First-principles data

formula & space group & system & method & remark & energy relative to the fcc structure [meV/atom] \\
\hline
4H-Au & P6₃/mmc & P63/mmc starting geometry & DFT-LDA & doubtful: it includes the strain energy of another functional's geometry & 2.26 \\
Pt & R-3m & - & rSCAN & doubtful: it includes the strain energy of another functional's geometry & 42.38 \\